First-principles data

Crystal, Space group, Theory, Formation energy [eV per atom]
C2H4OBr2, P21212, r2SCAN+D4, -0.28
tetragonal GeSi₂P₄, I4̄, r2SCAN, -0.09